DFT results

At the rVV10 level, a Se_S center (site 2 of 4) in MoS2TaTe2 (No. 156) (1 out of 12) shows a lattice constant a of 3.477 Å, a lattice constant c of 26.69 Å, a mean distance from the doped site to its 3 nearest neighbours of 2.631 Å and a change in volume per atom of 0.552 %.

At the r2SCAN level, CoHfIn5 (No. 123) shows a lattice constant a of 4.466 Å and a lattice constant c of 7.262 Å.

According to PBEsol, zinc-blende gallium antimonide (No. 216) has a lattice constant a of 6.111 Å. As measured, it has a = 6.12 Å (zincblende, 293 K).

At the r2SCAN level, Mn substituting for V in VRuGa (I4mm) (1 in 9) shows a lattice constant a of 3.021 Å, a lattice constant c of 8.889 Å, a mean distance from the doped site to its 14 nearest neighbours of 2.775 Å and a change in volume per atom of 0.135 %.

At the r2SCAN+D3(BJ) level, Hf2Sn2S5Se3 (Pm) shows a lattice constant a of 6.394 Å, a lattice constant b of 3.696 Å and a lattice constant c of 12.24 Å.

At the r2SCAN level, a two-dimensional crystal of In8S2Se5Te shows a lattice constant a of 4.040 Å, a lattice constant b of 13.94 Å and a height between the outermost atoms of 5.644 Å.

According to r2SCAN, Zr substituting for Ga in zinc-blende GaP (F-43m) (1 in 16) has a lattice constant a of 5.488 Å, a mean distance from the doped site to its 4 nearest neighbours of 2.523 Å and a change in volume per atom of 2.011 %.

According to r2SCAN, Nb3Te5 (P1) has a lattice constant a of 6.552 Å, a lattice constant b of 8.009 Å and a lattice constant c of 8.871 Å.

At the r2SCAN level, BGaIn2Sb4 (No. 25) shows a lattice constant a of 4.289 Å, a lattice constant b of 8.603 Å and a lattice constant c of 6.258 Å.

According to r2SCAN+rVV10, GeInSbTe4 (No. 160) has a lattice constant a of 4.257 Å and a lattice constant c of 40.71 Å.

At the HSE06 level, Mg2Zn6SeSTe6 (Cm) shows a lattice constant a of 28.05 Å, a lattice constant b of 4.294 Å, a lattice constant c of 7.433 Å, a density of 4.907 g/cm³, a mean distance to the nearest neighbour of 2.570 Å and a β of the conventional cell of 95.04 °.

According to r2SCAN, Mo5Ta2W (No. 69) (remark: doubtful: the k-mesh, or the interpolation on it, may be too coarse) has a lattice constant a of 6.366 Å, a lattice constant b of 6.363 Å and a lattice constant c of 12.77 Å.